the SiON wet-etch step in which HF cleaves the Si-N bond of the model cluster Si(NHSiH3)(OSiH3)(OH)-NHSiH3 in water (3 further explicit waters, etchant at 1 mol/L, an alternative to the lowest path found, associative path) was studied in r2SCAN-D4/SMD//B3LYP-D4 (remark: this method missed its lab check; ωB97M-V's Si-N barriers are far below those from measured etch rates), where its Gibbs energy barrier at 25 °C (largest rise from the reactants or any minimum reached first) equals 49.2 kJ/mol.
H2PO4⁻-promoted hydrolytic scission of the Si–N bond of the Si3N4 model cluster Si(OH)3-NHSiH3 in water (3 further explicit waters, etchant at 1 mol/L, an alternative to the lowest path found, associative path) was studied in r2SCAN-D4/SMD//B3LYP-D4 (remark: this method missed its lab check; ωB97M-V's Si-N barriers are far below those from measured etch rates), where its Gibbs energy barrier at 25 °C (largest rise from the reactants or any minimum reached first) equals 53.0 kJ/mol.
Within ωB97M-V/C-PCM//B3LYP-D4, the aqueous oxidation of the Si-H bond of Si(GeH3)2(SiH3)-H (a cluster model of SiGe) by H2O2 (3 further explicit waters, etchant at 1 mol/L, an alternative to the lowest path found, one-step oxidation) (remark: this method missed its lab check; probably too high, as this functional overestimates saddles with a long O-O bond) is found to have a Gibbs energy barrier at 25 °C (largest rise from the reactants or any minimum reached first) of 186.7 kJ/mol.
the wet-etch step in which H3PO4 in water breaks the Si-N bond of the SiCN cluster model Si(OH)3-NHCH3 (3 further explicit waters, etchant at 1 mol/L, associative path) was studied in ωB97M-V/SMD//B3LYP-D4 (remark: this method missed its lab check; ωB97M-V's Si-N barriers are far below those from measured etch rates), where its Gibbs energy barrier at 25 °C (largest rise from the reactants or any minimum reached first) equals 29.5 kJ/mol and its log10 of the Eyring rate per bond in s⁻¹ (25 °C, 1 mol/L of etchant) equals 7.6.
HF-induced splitting of WO2(OH)-OWO2OH (WO3 model cluster) at its W–O bond with H3O⁺ as co-reactant under aqueous conditions (3 further explicit waters, etchant at 1 mol/L, its parts already together, a path on which the metal first binds the new group) was studied in LC-ωPBE-D3(BJ)/SMD//B3LYP-D4 (remark: this method missed its lab check; the metal has fewer neighbors than in many solids, so may react far more easily than its film; the metal may hold too few waters; ωB97M-V's barriers on metals are below measured ones; forms with a further bridge, which can be much lower, were left out), where its Gibbs energy barrier at 25 °C (largest rise from the reactants or any minimum reached first) equals 50.3 kJ/mol and its log10 of the Eyring rate per bond in s⁻¹ (25 °C, 1 mol/L of preassociated etchant) equals 4.0.
Si-Si bond cleavage by aqueous HF in the SiH(GeH3)(SiH3)-SiH3 cluster model of SiGe (3 further explicit waters, etchant at 1 mol/L, associative path) was studied in r2SCAN-D4/SMD//B3LYP-D4 (remark: this method missed its lab check), where its Gibbs energy barrier at 25 °C (largest rise from the reactants or any minimum reached first) equals 122.2 kJ/mol and its log10 of the Eyring rate per bond in s⁻¹ (25 °C, 1 mol/L of etchant) equals -8.6.
breaking of the Si–O bond in the SiO2 model compound Si(OSiH3)F2-OSiH3 by the HO2⁻ ion (its O–O bond remaining unbroken) under aqueous conditions (3 further explicit waters, etchant at 1 mol/L, an alternative to the lowest path found, associative path) was studied in LC-ωPBE-D3(BJ)/SMD//B3LYP-D4 (remark: this method missed its lab check; rough, as a constrained structure stands in for a saddle), where its Gibbs energy barrier at 25 °C (largest rise from the reactants or any minimum reached first) equals 69.8 kJ/mol.
the aqueous-phase hydrolysis of the Si-O linkage by H3O⁺ in the Si(OSiH3)2Cl-OSiH3 cluster representing SiO2 (3 further explicit waters, etchant at 1 mol/L, a second alternative to the lowest path found, associative path) was studied in r2SCAN-D4/SMD//B3LYP-D4 (remark: this method missed its lab check; probably too high, as the hydronium must stay beside the bond), where its Gibbs energy barrier at 25 °C (largest rise from the reactants or any minimum reached first) equals 125.5 kJ/mol.
Within ωB97M-V/C-PCM//B3LYP-D4, titanium–oxygen bond rupture by the combined action of HF and H3O⁺ in water for the Ti(OH)3–OSi(OH)3 cluster representing titanium silicate (3 further explicit waters, etchant at 1 mol/L, its parts already together, a path on which the metal first binds the new group) (remark: this method missed its lab check; the metal has fewer neighbors than in many solids, so may react far more easily than its film; the metal may hold too few waters; ωB97M-V's barriers on metals are below measured ones; forms with a further bridge, which can be much lower, were left out) is found to have a Gibbs energy barrier at 25 °C (largest rise from the reactants or any minimum reached first) of 35.9 kJ/mol and a log10 of the Eyring rate per bond in s⁻¹ (25 °C, 1 mol/L of preassociated etchant) of 6.5.
Within DLPNO-CCSD(T)/CBS//B3LYP-D4 plus ωB97M-V/SMD solvation, hydrolytic Si–C scission aided by NH3(aq) in the Si(OH)3-CH3 cluster representing a low-k SiCOH dielectric (3 further explicit waters, etchant at 1 mol/L, associative path) (remark: this method missed its lab check) is found to have a Gibbs energy barrier at 25 °C (largest rise from the reactants or any minimum reached first) of 171.0 kJ/mol and a log10 of the Eyring rate per bond in s⁻¹ (25 °C, 1 mol/L of etchant) of -17.2.
Within PBE0-D3(BJ)/SMD//B3LYP-D4, the aqueous cleavage of the Si-O bond of Si(OH)2-O in the ring Si(OH)2O(SiH2O)2 (a cluster model of strained SiO2) by water (3 further explicit waters, in pure water, associative path) (remark: this method missed its lab check) is found to have a Gibbs energy barrier at 25 °C (largest rise from the reactants or any minimum reached first) of 76.6 kJ/mol and a log10 of the Eyring rate per bond in s⁻¹ (25 °C, in pure water) of -0.6.
the aqueous cleavage of the B-O bond of B(OH)2-OSi(OH)3 (a cluster model of borosilicate glass) by HO2⁻ (keeping its O-O bond) (3 further explicit waters, etchant at 1 mol/L, associative path) was studied in PBE0-D3(BJ)/SMD//B3LYP-D4 (remark: this method missed its lab check), where its Gibbs energy barrier at 25 °C (largest rise from the reactants or any minimum reached first) equals 49.6 kJ/mol and its log10 of the Eyring rate per bond in s⁻¹ (25 °C, 1 mol/L of etchant) equals 4.1.
the aqueous oxidation of the Si-H bond of Si(AsH2)(SiH3)(OH)-H (a cluster model of silicon with arsenic) by peracetic acid (3 further explicit waters, etchant at 1 mol/L, one-step oxidation) was studied in PBE0-D3(BJ)/SMD//B3LYP-D4 (remark: this method missed its lab check), where its Gibbs energy barrier at 25 °C (largest rise from the reactants or any minimum reached first) equals 94.2 kJ/mol and its log10 of the Eyring rate per bond in s⁻¹ (25 °C, 1 mol/L of etchant) equals -3.7.
the aqueous cleavage of the Si-O bond of Si(OPO(OH)2)(OSiH3)2-OSiH3 (a cluster model of SiO2) by F⁻ (3 further explicit waters, etchant at 1 mol/L, associative path) was studied in PBE0-D3(BJ)/SMD//B3LYP-D4 (remark: this method missed its lab check), where its Gibbs energy barrier at 25 °C (largest rise from the reactants or any minimum reached first) equals 29.6 kJ/mol and its log10 of the Eyring rate per bond in s⁻¹ (25 °C, 1 mol/L of etchant) equals 7.6.
the aqueous cleavage of the Si-H bond of Si(SiH3)3-H (a cluster model of silicon) by water (helped by NH3) (3 further explicit waters, etchant at 1 mol/L, associative path) was studied in PBE0-D3(BJ)/SMD//B3LYP-D4 (remark: this method missed its lab check), where its Gibbs energy barrier at 25 °C (largest rise from the reactants or any minimum reached first) equals 95.5 kJ/mol and its log10 of the Eyring rate per bond in s⁻¹ (25 °C, 1 mol/L of etchant) equals -3.9.
Within PBE0-D3(BJ)/SMD//B3LYP-D4, the aqueous cleavage of the Si-Ge bond of SiH2(GeH3)-GeH3 (a cluster model of SiGe) by HO2⁻ (keeping its O-O bond) (3 further explicit waters, etchant at 1 mol/L, associative path) (remark: this method missed its lab check; ωB97M-V's barriers for Ge and SiGe are far above those from measured etch rates) is found to have a Gibbs energy barrier at 25 °C (largest rise from the reactants or any minimum reached first) of 48.2 kJ/mol and a log10 of the Eyring rate per bond in s⁻¹ (25 °C, 1 mol/L of etchant) of 4.3.